Computed values

| formula | symmetry | system | theory | remark | result |
|---|---|---|---|---|---|
| CaSr4B3PN5 | P4/mmm | close pair | r2SCAN | doubtful: the cells may differ in a second way, such as a distortion that only some of them made, so their differences needn't come from the stated change | pair binding energy (negative = bound) 1.871 eV |
| Zn4CuIr3 | I4/mmm | - | SG4 | - | calculated energy band gap 0.00 eV |
| MgAl2O4 | I41/amd | H substituting for O, 1 in 16 | PBEsol | doubtful: this method may have relaxed the cell to another structure than the given one | energy of substitution 7.95 eV |
| Ge3Si | P3m1 | Bi substituting for Si (site 1 of 4), 1 in 12 | r2SCAN+rVV10 | doubtful | net spin magnetic moment per cell 0.250 μ_B; largest local magnetic moment (spin contribution) 0.025 μ_B |
| InSc6N7 | I4/mmm | - | LDA | doubtful: it includes the strain energy of another functional's geometry | formation enthalpy -1.99 eV/atom |
| IrB | - | slab cut parallel to the (100) plane, about 8 Å thick | PBEsol | - | calculated energy band gap 0.00 eV |
| Ga5In2P6As | P1 | Al replacing In (next to 2 As and 2 P), 1 in 4 | r2SCAN | - | energy of substitution -0.80 eV |
| (11-20) WMnBaO6 surface | P312 | 10.2 Å film | PBEsol | - | ionization potential 5.30 eV |
| RhCr5 | P4/mmm | - | PBEsol | doubtful | N(E) within ~0.4 eV of E_F 1.032 states/eV per atom; spin polarization ratio near the Fermi energy 15.53 %; largest local magnetic moment (spin contribution) 1.045 μ_B |
| GaAuY4O | P2_1/m | neutral missing Au atom, 28-atom cell, from the pure elements | r2SCAN | - | formation energy E_f 3.17 eV |
| (11-20) Hg2NaRbBr6 surface | R-3 | 3.6 Å film | r2SCAN | doubtful: the cells may differ in a second way, such as a distortion that only some of them made, so their differences needn't come from the stated change | calculated minimum direct energy gap 3.394 eV |
| PtNiBa2Ge6 | Amm2 | - | MACE-MPA-0 (machine-learned potential) | - | formation enthalpy -0.55 eV/atom |
| Cs3YF6 | P-1 | O substituting for F (site 1 of 3), 1 in 18 | HSE06 | - | energy of substitution 4.12 eV |
| Pd6LuNaO8 | Pm-3 | neutral Pd interstitial, 32-atom cell | SCAN | - | calculated energy gap between occupied and unoccupied states 0.000 eV |
| (010) PdSr2O4 surface | Pbam | 4.9 Å film | MACE-MPA-0+D3(BJ) (machine-learned potential) | - | surface energy per unit area 1.67 J m-2 |
| BaAgGaGe2 | I-4m2 | - | PET-MAD-S 1.6 (machine-learned potential) | without LO-TO splitting | highest Γ-point phonon frequency 190 cm^-1 |